Calculated properties

With GGA-PBEsol, we obtain for the orthorhombic Zn3S2Se(1 1 0) surface [Cmc2_1] (11.3 Å film) a calculated band gap of 2.3 eV.

With r²SCAN, we obtain for a (100)-oriented slab of ScCoC2 (about 12 Å thick, with Ir for the outermost Co) a calculated band gap of 0.0 eV.

With GGA-PBEsol, we obtain for the trigonal Fe2Ga3(0001) surface [P-3m1] (19.5 Å film) a calculated band gap of 0.0 eV.

With SG4, we obtain for tetragonal Zr2TiSi2 [P4/mbm] a calculated band gap of 0.0 eV.

With HSE06, we obtain for orthorhombic CsUTiTe5 [Pmma] a calculated band gap of 0.0 eV.

Calculations on tetragonal Co2Al3 [I4/mmm] with HSE06 yield a calculated band gap of 0.0 eV.

Calculations on cubic pyrochlore lead pyrotantalate with LC-ωPBE yield a calculated band gap of 7.5 eV.

Calculations on the (110) surface of InAlAsSb [Pmn21] (3.7 Å film) with GGA-PBEsol yield a calculated band gap of 1.6 eV.